- InAu2Bi (Pm): HISS DOS within ~0.4 eV of EF 0.323 states/eV per atom